DFT results

[phonons at Γ and the response to a field (r2SCAN+rVV10)] HgZnSeS (R3m): ε_static as supplied to AMSET = 14.1, effective energy of the polar optical phonons = 22 meV
[DFT (r2SCAN)] orthorhombic LaNb3O8 (Pmma, no. 51): smallest principal plasma frequency = 0.62 eV, maximum directional plasma frequency ωp,max = 3.53 eV, a-axis plasma frequency = 0.62 eV, plasma frequency along the b axis = 3.53 eV, c-axis plasma energy ħω_p = 0.67 eV, vF (rms) = 3.31 10⁵ m/s
[DFT (r2SCAN)] cubic MgIn (Fd-3m, no. 227): bulk modulus K = 46 GPa
[DFT (r2SCAN)] tetragonal Ti2Mo2In (I4/mmm, no. 139): ρ = 7.86 g/cm³, cohesive energy = 4.78 eV atom⁻¹, N(EF) = 0.697 per eV per atom